Computed values

crystal & theory & max. atomic moment [μB] & saturation magnetisation μ_0M_s [T] & magnitude of the spin polarisation P at the Fermi energy [%] \\
\hline
low-temperature Mn4Al11 & r²SCAN & 2.62 & 0.12 & 10 \\